Calculated properties

Q: What does Boltzmann equation in r2SCAN+rVV10 give for monoclinic InSbSe (Pm)?
A: The share of the lattice thermal conductivity that is tunnelling between modes at 300 K by the Boltzmann equation in r2SCAN is 0.87 %, the ratio of the best direction's lattice thermal conductivity to the worst's at 300 K by the Boltzmann equation in r2SCAN is 8.04, the lattice thermal conductivity in its worst direction at 300 K by the Boltzmann equation in r2SCAN is 0.87 W/(m K), the mean width of the phonons, as a share of their frequency, at 300 K by the Boltzmann equation in r2SCAN is 0.94 % and the mean lattice thermal conductivity at 300 K by the Boltzmann equation in r2SCAN is 3.30 W/(m K).

Q: What does Boltzmann equation in r2SCAN give for monoclinic Ba₃LaAlGeO₈ (P2₁)?
A: The share of the lattice thermal conductivity that is tunnelling between modes at 300 K by the Boltzmann equation in r2SCAN is 43.21 %, the ratio of the best direction's lattice thermal conductivity to the worst's at 300 K by the Boltzmann equation in r2SCAN is 1.26, the lattice thermal conductivity in its worst direction at 300 K by the Boltzmann equation in r2SCAN is 0.90 W/(m K), the mean width of the phonons, as a share of their frequency, in r2SCAN at 300 K is 5.2 % and the mean lattice thermal conductivity at 300 K by the Boltzmann equation in r2SCAN is 1.05 W/(m K).

Task: estimate the Boltzmann equation in r2SCAN+rVV10 result for monoclinic HgTe₆ (C2).
Answer: share of the lattice thermal conductivity that is tunnelling between modes at 300 K by the Boltzmann equation in r2SCAN 19.48 %, ratio of the best direction's lattice thermal conductivity to the worst's at 300 K by the Boltzmann equation in r2SCAN 1.26, lattice thermal conductivity in its worst direction at 300 K by the Boltzmann equation in r2SCAN 0.54 W/(m K), mean width of the phonons, as a share of their frequency, at 300 K by the Boltzmann equation in r2SCAN 3.46 % and mean lattice thermal conductivity at 300 K by the Boltzmann equation in r2SCAN 0.60 W/(m K)

Task: estimate the Boltzmann equation in r2SCAN result for rhombohedral YNbN₂ (R3m).
Answer: share of the lattice thermal conductivity that is tunnelling between modes at 300 K by the Boltzmann equation in r2SCAN 0.09 %, ratio of the best direction's lattice thermal conductivity to the worst's at 300 K by the Boltzmann equation in r2SCAN 1.48, lattice thermal conductivity in its worst direction at 300 K by the Boltzmann equation in r2SCAN 40.59 W/(m K), mean width of the phonons, as a share of their frequency, at 300 K by the Boltzmann equation in r2SCAN 0.42 % and mean lattice thermal conductivity at 300 K by the Boltzmann equation in r2SCAN 53.62 W/(m K)

Task: estimate the Boltzmann equation in r2SCAN+rVV10 result for monoclinic Hf₂Se₃S₃ (Pm).
Answer: share of the lattice thermal conductivity that is tunnelling between modes at 300 K by the Boltzmann equation in r2SCAN 1.00 %, ratio of the best direction's lattice thermal conductivity to the worst's at 300 K by the Boltzmann equation in r2SCAN 14.47, lattice thermal conductivity in r2SCAN with dispersion forces at 300 K in the worst direction 1.14 W/(m K), mean width of the phonons, as a share of their frequency, in r2SCAN with dispersion forces at 300 K 1.1 % and mean lattice thermal conductivity at 300 K by the Boltzmann equation in r2SCAN 8.22 W/(m K)

Q: What does Boltzmann equation in r2SCAN give for triclinic MgNb₄O₁₀ (P1)?
A: The share of the lattice thermal conductivity that is tunnelling between modes at 300 K by the Boltzmann equation in r2SCAN is 6.61 %, the ratio of the best direction's lattice thermal conductivity to the worst's at 300 K by the Boltzmann equation in r2SCAN is 1.45, the lattice thermal conductivity in its worst direction at 300 K by the Boltzmann equation in r2SCAN is 5.11 W/(m K), the mean width of the phonons, as a share of their frequency, in r2SCAN at 300 K is 1.7 % and the mean lattice thermal conductivity in r2SCAN at 300 K is 6.05 W/(m K).

Q: What does Boltzmann equation in r2SCAN+rVV10 give for tetragonal Al₂BiAs (I-42d)?
A: The share of the lattice thermal conductivity that is tunnelling between modes at 300 K by the Boltzmann equation in r2SCAN is 0.51 %, the ratio of the best direction's lattice thermal conductivity to the worst's at 300 K by the Boltzmann equation in r2SCAN is 1.18, the lattice thermal conductivity in its worst direction at 300 K by the Boltzmann equation in r2SCAN is 17.16 W/(m K), the mean width of the phonons, as a share of their frequency, at 300 K by the Boltzmann equation in r2SCAN is 0.36 % and the mean lattice thermal conductivity at 300 K by the Boltzmann equation in r2SCAN is 19.25 W/(m K).

Q: What does Boltzmann equation in r2SCAN give for cubic ZnBe₃Te₄ (P-43m)?
A: The share of the lattice thermal conductivity that is tunnelling between modes at 300 K by the Boltzmann equation in r2SCAN is 0.72 %, the ratio of the best direction's lattice thermal conductivity to the worst's at 300 K by the Boltzmann equation in r2SCAN is 1.00, the lattice thermal conductivity in its worst direction at 300 K by the Boltzmann equation in r2SCAN is 24.18 W/(m K), the mean width of the phonons, as a share of their frequency, at 300 K by the Boltzmann equation in r2SCAN is 0.46 % and the mean lattice thermal conductivity in r2SCAN at 300 K is 24.2 W/(m K).